DFT results

formula; system; functional; remark; quadrupole coupling C_Q of ¹⁷O [MHz]; field-gradient asymmetry η
low-density amorphous InGaZnO4 (4.75 g/cm³); O atom (bonded to 1 Ga and 2 Zn at 1.83 to 1.93 Å), defect-free quenched configuration #5; r²SCAN; "such values missed their lab check; a learned potential made the glass"; 4.63; 0.61